First-principles data

* gaseous SiCl2, 10 Pa in 100 Pa of N2: unimolecular rate theory on CCSD(T)//PBE0-D3(BJ) (remark: the same calculation in ωB97M-V missed its lab check on main-group rates) log10 of an upper bound on the total one-step unimolecular decomposition rate in s⁻¹ (100 °C) -49.0, log10 of an upper bound on the total one-step unimolecular decomposition rate in s⁻¹ (200 °C) -36.6, log10 of an upper bound on the total one-step unimolecular decomposition rate in s⁻¹ (300 °C) -28.6, log10 of an upper bound on the total one-step unimolecular decomposition rate in s⁻¹ (400 °C) -23.0
* otherwise hydrogen-terminated Si(001) 2x1 surface with rebonded SB-type steps, reaction GaCl3(g) → GaCl2* + Cl* (dissociative adsorption) at two neighbouring rebonded atoms at a step's foot (bare Si and bare Si), 4.73 nm² cell: r2SCAN+rVV10 (remark: this method missed its lab check on barriers; no saddle was found) activation barrier (from the start of the path) 0.00 eV
* gaseous IBr, name: iodine monobromide: r2SCAN-D4//ωB97X-D3(BJ) (remark: not checked against measurements; probably a little low, as the bonds to iodine come out too short) vertical electron affinity 1.58 eV, anion vertical detachment energy 3.47 eV
* C at the Cu Σ3 (111)[1-10] symmetric tilt GB (fcc), one solute atom per 0.66 nm²: RPBE (remark: only its sign in r2SCAN was checked against measurements) Rice-Wang change in the work of separation per solute atom (negative if embrittling) (solute at its most stable site on either fracture surface) -0.19 eV
* antipolar Pbca HfO2 co-doped with 6.25% Gd and 3.12% Ce on the cation sublattice and charge-compensated by 1.56% vacancies on the O sublattice, stress-free, one quasi-random Hf29Gd2CeO63 cell: GGA-PBEsol (remark: not checked against measurements) energy relative to the polar Pca21 phase -9.0 meV per formula unit
* Al3Sc (Pm-3m), point defect v_Sc: r²SCAN (remark: not checked against measurements; a lower path may exist) migration volume 12.3 Å³, Vineyard attempt frequency 160 THz, magnitude of the saddle's imaginary frequency 2.8 THz
* amorphous In-Zn oxide (In:Zn = 1:2), O atom (of those within 4 Å) whose 1s level changes most at an O vacancy (charge +2): LAK ΔSCF on r2SCAN geometries (remark: not checked against measurements; a learned potential made the glass; without the cell's charged background, about 0.2 eV higher per unit of positive charge; some sites aren't minima in HSE06; some sites include a lasting rearrangement of the glass) core-level O 1s binding-energy shift (relative to its element's mean in the defect-free film, mean over 8 sites) 0.39 eV, core-level O 1s binding-energy shift (relative to its element's mean in the defect-free film, lowest of 8 sites) 0.10 eV, core-level O 1s binding-energy shift (relative to its element's mean in the defect-free film, highest of 8 sites) 0.56 eV
* gaseous ZnMe2(PH3), name: dimethyl(phosphine)zinc: binary-encounter-Bethe (BEB) theory on Hartree-Fock orbitals with an ωB97M-V threshold (remark: not checked against measurements) total electron-impact ionization cross section at 10 eV 0.163 Å², total electron-impact ionization cross section at 12 eV 0.763 Å², total electron-impact ionization cross section at 15 eV 2.17 Å², total electron-impact ionization cross section at 20 eV 5.47 Å², total electron-impact ionization cross section at 30 eV 9.91 Å², total electron-impact ionization cross section at 50 eV 13.3 Å²
* hexagonal La2O3 (P-3m1), F on O's site, charge 0, spin 1/2, on the O site with 6 La at a mean 2.73 Å, about C3v symmetry: PBEsol on HSE06 geometries (remark: this charge is never the stable one; the defect's images may have set the spin's place) net spin on all the F atoms 0.02 electrons, net spin on all the La atoms 0.55 electrons, net spin on all the O atoms 0.43 electrons
* bare W(110), reaction [I]* + HfCl4 → Cl* + [I]HfCl3 at a full inhibitor layer of iodoethane (bound by EtI → C2H4* + I* + ½ H2; 2.7 per nm²), 1.48 nm² cell, gas at 10 Pa: transition-state theory on r2SCAN+rVV10 (remark: not checked against measurements; no saddle was found; the products lie above the transition state; with estimated vibrations) log10 of the reaction probability per collision (250 °C) -8.1
* uncovered (110) face of molybdenum, C atom (bonded to 3 H and C; C-C 1.51 Å) of intact adsorbed acetone, coverage 0.89 per nm²: r2SCAN ΔSCF on r2SCAN+rVV10 geometries core-level C 1s binding energy (from the Fermi level, calibrated to one measured line) 284.57 eV
* polar orthorhombic HfO2 (space group 29) with cation-site Al at 6.25% and compensating O vacancies on 1.56% of the O sublattice, (111) film at +1% biaxial strain, one quasi-random Hf30Al2O63 cell, uniform polarization reversal with oxygen crossing the cation planes, through Pbcm: r2SCAN+rVV10 (remark: not checked against measurements) switching barrier 168.1 meV per formula unit, energy of the reversed state relative to the start, with the dopants left in place 17.5 meV per formula unit, spontaneous polarization (half the charge switched along c) 74.1 μC/cm², spontaneous polarization (normal to the film) 42.7 μC/cm²
* gaseous TiF4(py), name: tetrafluoro(pyridine)titanium: ωB97M-V without VV10//ωB97X-D3(BJ) (remark: not checked against measurements) mean static electronic polarizability 14.5 Å³
* gas-phase dissociative electron attachment e⁻ + TiCp(NH2)2 → TiCp(NH2)⁻ + NH2: r2SCAN-D4//ωB97X-D3(BJ) (remark: not checked against measurements; a ground state's spin is unsure) thermochemical threshold energy at 0 K 3.77 eV
* α-quartz SiO2 (P3221), Tc on Si's site, charge +2, spin 1/2, about C2 symmetry, nucleus: Si with 4 O at 1.58 to 1.73 Å, 3.26 Å from the atom with the most spin, mean of 2 alike: DD-PBE0 on HSE06 geometries net spin on the atom (in its Voronoi cell) 0.004 electrons
* gas-phase reaction AlCl2(OSiMe3) → AlCl2 + OSiMe3: ωB97M-V//PBE0-D3(BJ) (remark: not checked against measurements) bond dissociation enthalpy at 298 K 556.3 kJ/mol, Gibbs energy of reaction at 298 K and 1 bar 504 kJ/mol, Gibbs energy of reaction at 500 K and 1 bar 465 kJ/mol, Gibbs energy of reaction at 700 K and 1 bar 427 kJ/mol
* gas-phase dissociative electron attachment e⁻ + AlCl2(NMe2) → AlCl2⁻ + NMe2: PBE0-D3(BJ)//ωB97X-D3(BJ) (remark: not checked against measurements) thermochemical threshold energy at 0 K 1.55 eV
* amorphous mixed oxide of indium, gallium and zinc in the atomic proportions 3:1:1, O atom (bonded to 1 In and 3 Zn; 3.84 Å from the defect) at interstitial H (charge -1; as a hydroxyl; nearest metals Zn at 2.3 Å, Zn at 2.5 Å, In at 2.5 Å, In at 2.8 Å and Ga at 3.0 Å): r²SCAN (remark: not checked against measurements; a learned potential made the glass; metals trap two of the electrons, and in HSE06 such forms are almost never as stable as charge +1; includes a lasting rearrangement of the glass; without the cell's charged background, about 0.2 eV higher per unit of positive charge; with the core hole its sign may differ) initial-state O 1s binding-energy shift (relative to its element's mean in the defect-free film) -0.15 eV, initial-state O 1s binding-energy shift (relative to the same atom without the defect) 0.00 eV
* the gas-phase reaction Hf(NEtMe)4 → Hf(NHMe)(NEtMe)3 + C2H4: transition-state theory on r2SCAN-D4//PBE0-D3(BJ) (remark: not checked against measurements) log10 of the high-pressure rate constant in s⁻¹ (200 °C) -16.5, log10 of the high-pressure rate constant in s⁻¹ (300 °C) -11.3, log10 of the high-pressure rate constant in s⁻¹ (400 °C) -7.7
* an O vacancy holding two H in amorphous In-Ga-Zn oxide (In:Ga:Zn = 1:4:1), mean over sites: DD-PBE0 (remark: a learned potential made the glass; not checked against measurements) reaction energy per H of filling the vacancy from H2 gas (negative if favourable) (charge 0 when empty and 0 when filled, Fermi level at the conduction band minimum) 0.12 eV, reaction energy per H of filling the vacancy from H2 gas (negative if favourable) (charge +2 when empty and 0 when filled, Fermi level at the conduction band minimum) -0.61 eV
* B3 AlAs, interstitial hydrogen diffusion, path: the lowest for long-range travel, charge -1: HSE06 (remark: not checked against measurements) migration barrier 1.28 eV, migration volume (positive if pressure raises the barrier) 2.2 Å³, slope of the migration barrier with tensile biaxial strain in the (001) plane (minimum over orientations) -114 meV/%, slope of the migration barrier with tensile biaxial strain in the (001) plane (maximum over orientations) 41 meV/%, slope of the migration barrier with tensile strain under uniaxial stress along [110] (minimum over orientations) -129 meV/%, slope of the migration barrier with tensile strain under uniaxial stress along [110] (maximum over orientations) 20 meV/%
* amorphous Al2O3 with 7.2 F per nm², reaction MoOCl4 → MoOCl3* + Cl*, 1.11 nm² cell, gas at 10 Pa: transition-state theory on ωB97M-V//r2SCAN+rVV10 (remark: r2SCAN+rVV10 missed its lab check on sticking probabilities; includes a rearrangement of the surface; one patch of a glass that a learned potential made; the product can fall back, so it assumes a further step that takes 1 s; the slab has a lower form; with estimated vibrations) log10 of the net rate per site in s⁻¹, ignoring competing reactions (150 °C) -2.3, log10 of the net rate per site in s⁻¹, ignoring competing reactions (250 °C) -3.5, log10 of the net rate per site in s⁻¹, ignoring competing reactions (350 °C) -5.3, log10 of the net rate per site in s⁻¹, ignoring competing reactions (450 °C) -6.6
* decomposition of surface-bound CH3CH2C to surface-bound CH3CHC and hydrogen adatom on Ir(111): harmonic transition-state theory on RPBE//rev-vdW-DF2 log10 of the forward rate constant in s⁻¹ (200 °C) 3.7, log10 of the forward rate constant in s⁻¹ (300 °C) 5.3, log10 of the forward rate constant in s⁻¹ (400 °C) 6.4, log10 of the backward rate constant in s⁻¹ (300 °C, per site at unit coverages) 6.8
* monoclinic P21/c ZrO2 with 3.12% cation-site Mg doping and 1.56% of O sites vacant for charge compensation, clamped to the polar phase's (111) plane at 0% biaxial strain, in its own lowest orientation, one quasi-random Zr31MgO63 cell: r2SCAN+rVV10 (remark: the monoclinic phase is strongly distorted) volume per cation site 35.40 Å³, mean in-plane stress (positive if tensile) 3.4 GPa